MACE-MPA-0 (machine-learned potential) run on ordered Sn₀.₅Si₁.₅GeC [P3m1, #156] (remark: doubtful: it includes the strain energy of another functional's geometry) finished: formation enthalpy = 0.2 eV atom⁻¹
rev-vdW-DF2 run on Ge₂BiGaSe₅ [P3m1, #156] finished: formation enthalpy = -0.3 eV atom⁻¹
PW91 run on Sr2NbSnO6 [P4/m] (remark: doubtful: it includes the strain energy of another functional's geometry) finished: formation enthalpy = -2.6 eV atom⁻¹
DFT (PBE) run on hafnium zirconium nitride (HfZr₂N₃) [I4/mmm, #139] finished: formation enthalpy = -1.8 eV atom⁻¹
PBE+U run on silver iron molybdenum oxide (AgFeMo₂O₈) [P2/c, #13] finished: formation enthalpy = -1.8 eV atom⁻¹
r2SCAN meta-GGA run on magnesium tantalum selenide (Mg₄Ta₂Se₉) [P3̄c1, #165] (remark: doubtful: it includes the strain energy of another functional's geometry) finished: formation enthalpy = -1.1 eV atom⁻¹
PET-OMat-S (machine-learned potential) run on strontium aluminum silicide (SrAl₂Si₂) [P3̄m1, #164] finished: formation enthalpy = -0.3 eV atom⁻¹
DFT (PBE) run on SnGeSi4N8 [Pm] (remark: doubtful) finished: formation enthalpy = -0.6 eV atom⁻¹